{"compound": "cubic ruthenium monosilicide (RuSi)", "space_group": "No. 221", "system": "freestanding (110) thin film (t = 1.86 nm), conduction along [11̄0] at 300 K, 9 atomic planes thick", "method": "r2SCAN", "remark": "not checked against measurements", "Sharvin conductance per unit width with E_F shifted by -0.2 eV [G₀/nm]": 12.2, "Sharvin conductance per unit width with E_F shifted by -0.1 eV [G₀/nm]": 11.7, "Sharvin conductance per unit width with E_F shifted by +0.1 eV [G₀/nm]": 10.2, "Sharvin conductance per unit width with E_F shifted by +0.2 eV [G₀/nm]": 9.16}
{"compound": "hexagonal tantalum mononitride (TaN)", "space_group": "No. 187", "system": "freestanding (0001) thin film (t = 1.3 nm), 9-atomic-layer slab, Ta termination on both surfaces, ordered F overlayer adsorbed on the upper one at a coverage of 6.7 atoms/nm², 300 K, current ∥ [112̄0]", "method": "r2SCAN", "remark": "not checked against measurements; a slightly lower magnetic state may exist", "ballistic electrical conductance per unit transverse length [G₀/nm]": 5.17, "Sharvin conductance per unit area [×10¹⁵ S/m²]": 0.308, "ballistic conductance per area normalized to the bulk value": 8.62, "σ/σ_bulk (same constant τ)": 6.94}